Simulation summary

Within DFT (PBEsol), Br6 Mg1 Sn1 (No. 148) is found to have a polycrystalline shear modulus in the Voigt-Reuss-Hill approximation of 14.85 GPa, a Young's modulus (Voigt–Reuss–Hill average) of 36.97 GPa, a c$_{11}$ of 38.15 GPa, a c$_{12}$ of 10.23 GPa and a c$_{13}$ of 18.43 GPa.

Sn2 Te4 V1 (No. 2) was studied in PET-OMat-S (machine-learned potential), where its polycrystalline shear modulus in the Voigt-Reuss-Hill approximation equals 15.48 GPa, its Young's modulus (Voigt–Reuss–Hill average) equals 41.17 GPa, its max. Γ phonon freq. (computed cell) equals 194.0 cm-1, its VRH Poisson's ratio equals 0.330, its polycrystalline longitudinal sound velocity equals 3.111 km/s and its transverse acoustic velocity v$_{T}$ in polycrystalline form equals 1.568 km/s.

Ba2 Bi1 P1 Zn1 (No. 36) was studied in PET-OMat-S (machine-learned potential), where its polycrystalline shear modulus in the Voigt-Reuss-Hill approximation equals 17.66 GPa, its Young's modulus (Voigt–Reuss–Hill average) equals 44.78 GPa, its VRH Poisson's ratio equals 0.268, its polycrystalline longitudinal sound velocity equals 3.127 km/s, its transverse acoustic velocity v$_{T}$ in polycrystalline form equals 1.760 km/s and its Debye temperature derived from elastic moduli equals 180.3 K.

Au4 W1 (No. 166) was studied in EAM (force field), where its polycrystalline shear modulus in the Voigt-Reuss-Hill approximation equals 30.71 GPa, its Young's modulus (Voigt–Reuss–Hill average) equals 86.79 GPa, its c$_{11}$ equals 230.7 GPa, its c$_{12}$ equals 150.2 GPa, its c$_{13}$ equals 129.2 GPa and its c$_{33}$ equals 222.2 GPa.

Within DFT (PBEsol), Cl1 Pr1 Te1 (No. 129) is found to have a polycrystalline shear modulus in the Voigt-Reuss-Hill approximation of 30.77 GPa, a Young's modulus (Voigt–Reuss–Hill average) of 78.96 GPa, a c$_{11}$ of 90.06 GPa, a c$_{12}$ of 49.24 GPa, a c$_{13}$ of 39.17 GPa and a c$_{33}$ of 110.8 GPa.

V4SnC2Se (P-6m2) was studied in SevenNet-0 (machine-learned potential), where its polycrystalline shear modulus in the Voigt-Reuss-Hill approximation equals 47.36 GPa, its Young's modulus (Voigt–Reuss–Hill average) equals 130.5 GPa, its c$_{11}$ equals 267.5 GPa, its c$_{12}$ equals 157.0 GPa, its c$_{13}$ equals 127.8 GPa and its c$_{33}$ equals 250.7 GPa.

Within DFT (PBEsol), Mn1 O6 Pb1 W1 (No. 149) is found to have a polycrystalline shear modulus in the Voigt-Reuss-Hill approximation of 47.45 GPa, a Young's modulus (Voigt–Reuss–Hill average) of 124.1 GPa, a c$_{11}$ of 230.6 GPa, a c$_{12}$ of 107.2 GPa, a c$_{13}$ of 66.29 GPa and a c$_{33}$ of 112.2 GPa.

Within MACE-MPA-0 (machine-learned potential), Pd3 S1 Se1 Tl2 (No. 160) is found to have a polycrystalline shear modulus in the Voigt-Reuss-Hill approximation of 13.04 GPa, a Young's modulus (Voigt–Reuss–Hill average) of 34.96 GPa, a c$_{11}$ of 57.81 GPa, a c$_{12}$ of 32.10 GPa, a c$_{13}$ of 23.09 GPa and a c$_{33}$ of 57.05 GPa.

Within PET-OMat-S (machine-learned potential), Cd3 Ga2 Sr1 (No. 191) (remark: doubtful: it relaxed to a cell whose proportions differ from the given one's by over 8%) is found to have a polycrystalline shear modulus in the Voigt-Reuss-Hill approximation of 11.23 GPa, a Young's modulus (Voigt–Reuss–Hill average) of 30.65 GPa, a c$_{11}$ of 53.99 GPa, a c$_{12}$ of 31.84 GPa, a c$_{13}$ of 27.22 GPa and a c$_{33}$ of 59.30 GPa.

Within PET-MAD-S 1.6+D3(BJ) (machine-learned potential), Ga6Al2Se5S3 (P3m1) is found to have a polycrystalline shear modulus in the Voigt-Reuss-Hill approximation of 21.06 GPa, a Young's modulus (Voigt–Reuss–Hill average) of 52.91 GPa, a c$_{11}$ of 108.4 GPa, a c$_{12}$ of 31.14 GPa, a c$_{13}$ of 10.56 GPa and a c$_{33}$ of 43.77 GPa.

Within PET-OMAD-S+D3(BJ) (machine-learned potential), Be3 S1 Te3 Zn1 (No. 44) (Cm order with 42% unlike pairs) is found to have a polycrystalline shear modulus in the Voigt-Reuss-Hill approximation of 36.85 GPa, a Young's modulus (Voigt–Reuss–Hill average) of 93.38 GPa, a max. Γ phonon freq. (computed cell) of 541.2 cm-1, an E − E(R3m ordering) of 6.868 meV/atom, a VRH Poisson's ratio of 0.267 and a polycrystalline longitudinal sound velocity of 4.766 km/s.

Within EAM (force field), Co7 Ti1 (No. 187) is found to have a polycrystalline shear modulus in the Voigt-Reuss-Hill approximation of 57.78 GPa, a Young's modulus (Voigt–Reuss–Hill average) of 155.8 GPa, a c$_{11}$ of 240.5 GPa, a c$_{12}$ of 146.4 GPa, a c$_{13}$ of 114.6 GPa and a c$_{33}$ of 311.0 GPa.

Within PET-OMat-S (machine-learned potential), Br1 Co2 Na5 S4 (No. 107) is found to have a polycrystalline shear modulus in the Voigt-Reuss-Hill approximation of 13.81 GPa, a Young's modulus (Voigt–Reuss–Hill average) of 36.22 GPa, a VRH Poisson's ratio of 0.312, a polycrystalline longitudinal sound velocity of 4.252 km/s, a transverse acoustic velocity v$_{T}$ in polycrystalline form of 2.224 km/s and a Debye temperature derived from elastic moduli of 264.9 K.

Within DFT (PBEsol), Hf6 N6 S2 Te1 (No. 162) is found to have a polycrystalline shear modulus in the Voigt-Reuss-Hill approximation of 83.07 GPa, a Young's modulus (Voigt–Reuss–Hill average) of 213.8 GPa, a c$_{11}$ of 284.5 GPa, a c$_{12}$ of 145.5 GPa and a c$_{13}$ of 95.83 GPa.

Within PET-OMat-S (machine-learned potential), CoLi7 (Fm-3m) (remark: not the ground state) is found to have a polycrystalline shear modulus in the Voigt-Reuss-Hill approximation of 6.87 GPa, a Young's modulus (Voigt–Reuss–Hill average) of 18.16 GPa, a c$_{11}$ of 20.73 GPa, a c$_{12}$ of 15.01 GPa, a c$_{44}$ of 12.19 GPa and a VRH Poisson's ratio of 0.321.

Within MACE-MPA-0 (machine-learned potential), Pd5 Si2 (No. 15) is found to have a polycrystalline shear modulus in the Voigt-Reuss-Hill approximation of 32.53 GPa, a Young's modulus (Voigt–Reuss–Hill average) of 90.64 GPa, a VRH Poisson's ratio of 0.393, a polycrystalline longitudinal sound velocity of 4.450 km/s, a transverse acoustic velocity v$_{T}$ in polycrystalline form of 1.868 km/s and a Debye temperature derived from elastic moduli of 255.2 K.

Cr1 Cu1 Pd6 (No. 123) was studied in MACE-MPA-0 (machine-learned potential) (remark: not the ground state), where its polycrystalline shear modulus in the Voigt-Reuss-Hill approximation equals 59.37 GPa, its Young's modulus (Voigt–Reuss–Hill average) equals 157.1 GPa, its c$_{11}$ equals 245.5 GPa, its c$_{12}$ equals 74.19 GPa, its c$_{13}$ equals 125.8 GPa and its c$_{33}$ equals 186.0 GPa.

C1 Si4 (No. 141) was studied in PET-MAD-S 1.6 (machine-learned potential), where its polycrystalline shear modulus in the Voigt-Reuss-Hill approximation equals 69.11 GPa, its Young's modulus (Voigt–Reuss–Hill average) equals 173.3 GPa, its c$_{11}$ equals 187.8 GPa, its c$_{12}$ equals 53.15 GPa, its c$_{13}$ equals 90.83 GPa and its c$_{33}$ equals 228.6 GPa.

Within DFT (r2SCAN), Ca8Pd (Fm-3m) is found to have a polycrystalline shear modulus in the Voigt-Reuss-Hill approximation of 10.37 GPa, a Young's modulus (Voigt–Reuss–Hill average) of 26.53 GPa, a c$_{11}$ of 28.77 GPa, a c$_{12}$ of 15.57 GPa and a c$_{44}$ of 14.05 GPa.

C2 Ga1 Ge1 Mo4 (No. 187) was studied in MACE-MPA-0 (machine-learned potential), where its polycrystalline shear modulus in the Voigt-Reuss-Hill approximation equals 72.35 GPa, its Young's modulus (Voigt–Reuss–Hill average) equals 192.3 GPa, its c$_{11}$ equals 301.7 GPa, its c$_{12}$ equals 124.7 GPa, its c$_{13}$ equals 155.3 GPa and its c$_{33}$ equals 224.0 GPa.

Al3 Cu10 Ni1 (No. 156) was studied in PET-OMat-S (machine-learned potential), where its polycrystalline shear modulus in the Voigt-Reuss-Hill approximation equals 51.02 GPa, its Young's modulus (Voigt–Reuss–Hill average) equals 135.4 GPa, its c$_{11}$ equals 188.0 GPa, its c$_{12}$ equals 103.2 GPa, its c$_{13}$ equals 88.01 GPa and its c$_{33}$ equals 241.1 GPa.

Within DFT (PBEsol), As1 Ga6 P3 Sb2 (No. 156) is found to have a polycrystalline shear modulus in the Voigt-Reuss-Hill approximation of 40.46 GPa, a Young's modulus (Voigt–Reuss–Hill average) of 101.0 GPa, a c$_{11}$ of 126.5 GPa, a c$_{12}$ of 39.32 GPa, a c$_{13}$ of 32.29 GPa and a c$_{33}$ of 140.4 GPa.

Co3 H8 O12 P2 (No. 14) was studied in DFT (PBEsol), where its polycrystalline shear modulus in the Voigt-Reuss-Hill approximation equals 36.79 GPa, its Young's modulus (Voigt–Reuss–Hill average) equals 94.89 GPa, its maximum spin magnetic moment on a single atom equals 2.557 Bohr magnetons, its VRH Poisson's ratio equals 0.290, its polycrystalline longitudinal sound velocity equals 6.005 km/s and its transverse acoustic velocity v$_{T}$ in polycrystalline form equals 3.267 km/s.

Ga2 Pd1 Pt1 Ti2 (No. 187) was studied in SevenNet-l3i5 (machine-learned potential), where its polycrystalline shear modulus in the Voigt-Reuss-Hill approximation equals 26.53 GPa, its Young's modulus (Voigt–Reuss–Hill average) equals 75.37 GPa, its c$_{11}$ equals 217.7 GPa, its c$_{12}$ equals 169.7 GPa, its c$_{13}$ equals 118.6 GPa and its c$_{33}$ equals 192.8 GPa.